When an ordered monolayer of the carboxylic acid C12H25NO2 (R-COOH → RCOO* + H*, R = 11-aminoundecyl, H* on a surface anion) on clean wurtzite ZnO(10-10) (3.98 molecules per square nanometre, with 2 in the computational cell) is calculated with r²SCAN+rVV10 on rev-vdW-DF2 geometries (remark: this kind of calculation missed its lab check; such changes were mostly too negative), the work function shift ΔΦ on coating (vacuum-level step, excluding band bending) is -1.82 eV. When interstitial Li at the intrinsic stacking fault on (111) in C (space group Fd-3m) (charge +1) is calculated with r²SCAN (VASP), the Q_Bader(Li), lowest-energy fault site is 0.8 e, the d_min(Li–C) at the minimum-energy site in the fault is 1.721 angstrom, the Q_Bader(Li), far from the fault is 0.8 e and the shortest Li–C bond length far from the fault is 1.628 angstrom. We ran DD-RSH-CAM on a Mn_{Al} center in monoclinic Al7GaN8 (space group Cm, no. 8) (ordered-alloy cell, site 4b, N coordination number 4, mean interatomic distance to these N atoms 1.89 Å) and found that its nearest-neighbour Mn–N distance, charge state +2 is 1.86 angstrom, its off-center displacement of Mn (charge state +2) is 0.02 angstrom, its nearest-neighbour Mn–N distance, charge state +1 is 1.91 angstrom, its off-center displacement of Mn (charge state +1) is 0.05 angstrom, its nearest-neighbour Mn–N distance, charge state 0 is 1.92 angstrom and its off-center displacement of Mn (charge state 0) is 0.02 angstrom. We ran DFT (r2SCAN) on a Zn atom (bonded to 5 O; 3.17 Å from the defect) at two interstitial H from a split H2 (charge 0; as one H on metal and a hydroxyl; the metals nearest to either H are Zn at 1.7 Å, Zn at 1.8 Å, Zn at 2.2 Å, In at 2.6 Å and In at 2.8 Å) in amorphous In-Ga-Zn oxide (In:Ga:Zn = 2:1:3) (remark: such values missed their lab check; a learned potential made the glass) and found that its ⁶⁷Zn NQCC (C_Q) is -21.0 MHz and its electric-field-gradient (EFG) asymmetry η is 0.73. We ran PBEsol on HSE06 geometries on a Mn_{Hf} center in tetragonal HfO4Si (space group I4_1/amd, no. 141) (charge -2, spin 5/2, about D2d symmetry, nucleus: Si with 4 O at 1.60 to 1.64 Å, 3.61 Å from the atom with the most spin, mean of 4 alike) and found that its ∫(ρ↑ − ρ↓) dV over the atom's Voronoi cell is 0.005 electrons. We ran r²SCAN+rVV10 on rescaled r²SCAN geometries on a N_{i} center in hexagonal Re (space group P6_3/mmc, no. 194) (energetically preferred site, N with 6 neighboring Re, referenced to N2 gas) (remark: the same calculation in r2SCAN missed its lab check on heats of solution) and found that its solution energy without ZPE correction is 0.06 eV and its solution energy including r2SCAN zero-point energy is 0.09 eV. When the gas-phase ligand exchange Pt(MeCp)(CH3)3 + SiH2Cl2 → PtH(MeCp)(CH3)2 + SiHCl2CH3 is calculated with ωB97X-D3(BJ), the reaction entropy ΔSr (298 K, 1 bar) is 11.5 J/(mol K). We ran r²SCAN-D4/SMD//B3LYP-D4 on the breaking of the Si–O bond of Si(CH3)2–O by the HF2⁻ ion in aqueous solution, in the Si(CH3)2O(SiH2O)3 ring representing a low-k organosilicate (3 added explicit waters, c(etchant) = 1 mol/L, along the associative path) (remark: this method missed its lab check) and found that its Gibbs free energy of association of the separated reactants into the reactant complex at 25 °C is 29.3 kJ/mol, its ΔG_TS1 relative to the sum of the isolated reactants (Si–F bond making, T = 25 °C) is 68.4 kJ/mol, its Gibbs free energy of the intermediate (adduct) relative to the separated reactants at 25 °C is 65.5 kJ/mol and its Gibbs free energy of the product complex relative to the separated reactants at 25 °C is 20.9 kJ/mol.